an Co atom inserted into amorphous GeO$_{2}$ (q = +3, average of the lowest-energy sites of the cells) was studied in r2SCAN meta-GGA (remark: this method missed its lab check; a learned potential made the glass), where its separation of the cobalt atom from its closest neighbor equals 1.79 Å.
Within DFT-LDA, a bilayer of GaSe-type GaInSe2 (Se-Ga-In-Se from the bottom) on GaSe-type GaInSe2 (Se-In-Ga-Se from the bottom) in AbbA CbbC stacking (stacking written from the bottom layer up, anion sites capitalized) (remark: not checked against measurements) is found to have a valence band maximum with respect to the top-surface vacuum level of -5.803 eV and a conduction band minimum relative to the top vacuum level of -4.778 eV.
Within ωB97M-V/SMD//B3LYP-D4 with 12 explicit outer waters and a learned potential's vibrations, the aqueous conversion of [Fe(C2H4NO2)(OH)(H2O)3] (octahedral, quintet, ligand bound by 1 amine N and 1 carboxyl O) to [Fe(C2H4NO2)(OH)(H2O)2] (trigonal bipyramidal, quintet, ligand bound by 1 amine N and 1 carboxyl O) (balanced by liquid water; ligand, in any protonation state: glycinate) (remark: not checked against measurements; unsure by about 10 kJ/mol) is found to have a standard Gibbs energy change at 25 °C of 28.0 kJ/mol.
Within r2SCAN meta-GGA, La on Ru's site in amorphous Ru50Zr50 (mean over sites) (remark: not checked against measurements; a learned potential made the glass; some hops differ from the host atom's; only 2 sites gave a value; sites were chosen for an easy hop of the host's atom) is found to have a solute–vacancy binding energy for an adjacent Ru vacancy (positive = attraction) of 0.52 eV.
Within r2SCAN+rVV10, a surface O atom (bonded to 2 H and Ge; donating an H bond to Cl, donating an H bond to O; 0.1 Å below the adsorbate-free surface's top heavy atom) beside reacted Cl2 (split into Cl (on Ge) and Cl (with no bond to the surface)) on dimerized Ge(100) (2×1) fully covered by OH/H pairs, one per dimer, with the OH groups in line along one side of the row (surface coverage 0.78 nm⁻²) (remark: other products may be lower) is found to have a length of the shortest oxygen–hydrogen bond of 0.98 Å, a largest bonded O–H distance of 1.05 Å, a bond distance R(O–Ge) of 2.01 Å, a H···Cl distance of the donated hydrogen bond of 2.58 Å and a H···O distance of the donated hydrogen bond of 1.49 Å.
A hafnium–yttrium defect pair (Hf$_{\mathrm{Zr}}$–Y$_{\mathrm{Zr}}$) in m-ZrO$_{2}$ (charge +1, spin 1, about C1 symmetry, nucleus: O with 2 Zr at 2.18 to 2.20 Å and 1 Y at 2.37 Å, with the most spin) was studied in HSE06 hybrid DFT, where its p-orbital spin population in the atom's PAW sphere equals 0.659 electrons.
A neutral Ge atom on Ga's site in clean GaAs(001)-β2(2×4) (2.55 nm² cell) was studied in rev-vdW-DF2//r2SCAN+rVV10 (remark: r2SCAN+rVV10 missed its lab check; includes a rearrangement of the surface), where its segregation energy from the sixth atomic layer to the second atomic layer (a fourfold site), negative if favourable equals -0.27 eV and its E$_{seg}$, 6th → 4th layer (negative if favorable) equals -0.15 eV.
Interstitial calcium (Ca$_{\mathrm{i}}$) in WN (space group Pm$\bar{3}$m, no. 221) was studied in optB86b-vdW on r2SCAN geometries (remark: not checked against measurements), where its heat of solution of Ca from bulk calcium equals 0.30 eV.
Within harmonic transition-state theory on r2SCAN+rVV10//rev-vdW-DF2, the reaction C2H5* → CH3* + CH2* on Mo/Si-terminated tetragonal MoSi2(110) (remark: the same calculation in rev-vdW-DF2 missed its lab check on barriers) is found to have a decadic logarithm of the forward rate coefficient in s⁻¹ at 200 °C of -2.9, a decadic logarithm of the forward rate coefficient in s⁻¹ at 300 °C of -0.1, a decadic logarithm of the forward rate coefficient in s⁻¹ at 400 °C of 1.8 and a log10 of the reverse rate coefficient in s⁻¹ per surface site at 300 °C, for unit coverages of the reacting species of -2.0.
Within r2SCAN+rVV10 on r2SCAN geometries, one impact of a neutral 25 eV Ar atom on clean Cu(100) (normal incidence, impact line 0.95 Å from one top Cu atom and 1.75 Å from another top Cu atom, slab at 0 K, at peak force on the projectile) (remark: not checked against measurements; one trajectory, not a mean) is found to have a potential energy with respect to the substrate at rest and the projectile at infinite separation of 11.74 eV.
The C_i–S_Ru defect pair in Ru (space group P6$_{3}$/mmc, no. 194) (96-atom host supercell) was studied in RPBE on rescaled r2SCAN geometries (remark: not checked against measurements; the interaction reaches far, so further shells and periodic images may matter), where its binding energy of the lowest-energy configuration found (positive = attractive) equals 0.462 eV.
Mg on Al's site next to Y on Al's site in alpha-Al2O3 (space group R-3c) (in its lowest form at each charge) was studied in HSE06 hybrid DFT (remark: the supercell may bias an open shell's anisotropy; not checked against measurements), where its lowest diagonal component of the elastic dipole tensor in its principal axes, for charge state +1 and a Fermi level at the valence band edge (positive if it swells the crystal) equals 26.7 eV, its intermediate principal value of the elastic dipole tensor (positive = expansive) for charge state +1, Fermi level at the VBM equals 29.9 eV and its highest elastic dipole principal value for the defect with charge +1, Fermi level at the top of the valence band (expansion positive) equals 35.8 eV.
the gas-phase silylation W((CH3)3CN)2(N(CH3)2)2 + Si2H6 → W((CH3)3CN)2(N(CH3)2)(SiH3) + SiH3N(CH3)2 was studied in ωB97X-D3(BJ), where its new W–Si bond length in the first product equals 2.54 Å, its Mayer bond order (MBO) of the newly formed W–Si bond in the first product equals 1.00, its Hirshfeld charge q(W) in the first product equals 0.50 e, its length of the new silicon–nitrogen bond in the second reaction product equals 1.72 Å, its MBO(Si–N) for the new bond in the second product equals 1.11 and its q(Si) (Hirshfeld, second product) equals 0.34 e.
Within r2SCAN+rVV10, (111)-oriented polar orthorhombic ZrO$_{2}$ (space group Pca2_1) between short-circuited (0001)-oriented ruthenium electrodes (6 cation planes thick, hcp Ru strained to fit the film, abrupt single-domain model, polarization counted from cubic fluorite, with 1/2 O removed and 1/2 N added for each outermost cation at its top interface, polarized toward the top interface, at the interface that the polarization points toward) (remark: not checked against measurements) is found to have a maximum protrusion of film oxygen beyond the film's outermost cations of 0.47 Å.
the gas-phase protolysis MoHCp(CO)3 + HCOOH → Mo(HCOO)Cp(CO)3 + H2 was studied in PBE0-D3(BJ)//ωB97X-D3(BJ) (remark: the same calculation in ωB97M-V missed its lab check on activation energies), where its activation enthalpy at 298 K relative to the separated reactants on the singlet surface equals 174.4 kJ/mol.
Within r2SCAN+rVV10, the reaction H2S(g) → S(surface) + H2(g) on initially unpassivated molybdenum (211) surface with sulfur adsorbed to an areal density of 2.1 atoms/nm² (in-plane supercell area: 0.97 nm2) (remark: this method missed its lab check; r2SCAN+rVV10's magnetism here may be an artefact) is found to have a ΔE$_{r}$ averaged over coverage from 0 to this value of -2.98 eV.
the formation of [Sn(C$_{3}$H$_{2}$O$_{4}$)$_{2}$(H$_{2}$O)$_{2}$] from [Sn(C$_{3}$H$_{2}$O$_{4}$)(OH)$_{2}$(H$_{2}$O)$_{2}$] and C$_{3}$H$_{4}$O$_{4}$ in aqueous solution with release of 2 H$_{2}$O (ligand, in any protonation state: malonate) was studied in ωB97M-V/SMD//B3LYP-D4 with 12 explicit outer waters (remark: not checked against measurements, and ωB97M-V/SMD's mean absolute error on binding constants is 2.5 log units), where its log10 equilibrium constant (25 °C) equals 1.7 and its ΔG° of reaction at 25 °C equals -9.8 kJ/mol.
Within HSE06 on r2SCAN geometries, an O atom (bonded to 2 In and 1 Ga; to 3 In and 1 Ga without the defect; 2.74 Å from the defect) at an O vacancy holding two H (charge +2; as one H on metal and a hydroxyl; the missing O was bonded to 1 In and 2 Ga; nearest metals Ga at 2.0 Å, Ga at 2.1 Å, In at 2.4 Å, In at 3.0 Å and Ga at 3.7 Å) in amorphous indium gallium oxide with an atomic In:Ga ratio of 2:1 (remark: such values missed their lab check; a learned potential made the glass) is found to have a NQCC C_Q for ¹⁷O of 5.44 MHz.
gaseous Pt(CO)3(py) (name: tricarbonyl(pyridine)platinum) was studied in binary-encounter-Bethe (BEB) theory on G0W0 levels//ωB97X-D3(BJ) (remark: not checked against measurements), where its 70 eV total electron ionisation (EI) cross-section equals 29.5 Å², its 100 eV total electron ionisation (EI) cross-section equals 29.3 Å², its 200 eV total electron ionisation (EI) cross-section equals 23.9 Å², its 500 eV total electron ionisation (EI) cross-section equals 14.4 Å² and its 1000 eV total electron ionisation (EI) cross-section equals 8.85 Å².
The gallium vacancy in the phosphorus core of the 30° Shockley partial in GaP (space group F$\bar{4}$3m, no. 216) (Burgers vector 1/6⟨112⟩, line along ⟨110⟩, glide plane (111), core structure: glide set, with its core atoms paired along the line, one defect per 15.4 Å of line) was studied in HSE06 on r2SCAN geometries (remark: the same calculation in r2SCAN missed its lab check in Si; includes the potential of a charged line, which depends on the cell; a neighbour fills the vacancy at the core or in the bulk), where its binding energy to the dislocation (positive = attractive) for a mid-gap Fermi level, charge state -1 at the core and -2 in the bulk equals 1.42 eV, its defect–dislocation interaction energy at defect charge q = +1, with attraction counted as positive equals 1.23 eV, its defect–dislocation interaction energy at defect charge q = -2, with attraction counted as positive equals 1.40 eV and its defect–dislocation interaction energy at defect charge q = -3, with attraction counted as positive equals 1.30 eV.
Within RPBE//r2SCAN+rVV10, the ligand transfer F* + HCOOH → HCOO* + HF, which hands HCOO to a top Hf atom (originally bonded to 6 F) on amorphous HfF$_{4}$ (in-plane supercell area: 1.39 nm2) (remark: r2SCAN+rVV10 missed its lab check on barriers; a lower path may exist; one site of one small amorphous model) is found to have an intrinsic barrier from the adsorbed state of 1.83 eV, a saddle-point energy relative to the separated reactants of 1.20 eV and an E$_{a}$,rev (from the adsorbed products) of 1.09 eV.
A Ga atom (bonded to 4 O; to 5 O without the defect; 2.86 Å from the defect) at an O vacancy with one H 3.9 Å away (charge -1; as H on metal; the missing O was bonded to 2 Ga and 2 Zn; the metals nearest to the vacant site are Ga at 1.4 Å, Ga at 1.7 Å, Ga at 2.1 Å, Ga at 3.0 Å and Ga at 3.6 Å) in amorphous gallium zinc oxide with an atomic Ga:Zn ratio of 5:1 was studied in r2SCAN meta-GGA (remark: such values missed their lab check; a learned potential made the glass; metals trap two of the electrons), where its C_Q(⁷¹Ga) equals 20.9 MHz and its EFG asymmetry parameter η equals 0.52.
Within HISS, an O vacancy near the interface of orthorhombic HfO2(100) on amorphous SiO2 (5.9 Å into the amorphous SiO2 from interface 2, at a site bonded to 2 Si) (remark: one site in one model; the same calculation in HSE06 missed its lab check) is found to have an effective U for charge state +1 of -1.65 eV.
Ruthenium at the silicon position (Ru$_{\mathrm{Si}}$) in 4H-SiC (4H polytype, charge +1, spin 1/2, on the hexagonal site of Si, about C1 symmetry, nucleus: Ru with 4 C at 1.95 to 1.97 Å, part of the defect and with the most spin) was studied in HSE06 hybrid DFT (remark: sensitive to the k-mesh), where its N↑ − N↓ in the atom's Voronoi cell equals 0.726 electrons, its atomic s spin population ρ$_{s}$ (PAW sphere) equals 0.005 electrons, its p-orbital spin population in the atom's PAW sphere equals -0.005 electrons, its atomic d spin population ρ$_{d}$ (PAW sphere) equals 0.697 electrons and its f-projected spin magnetization within the atom's PAW sphere equals -0.001 electrons.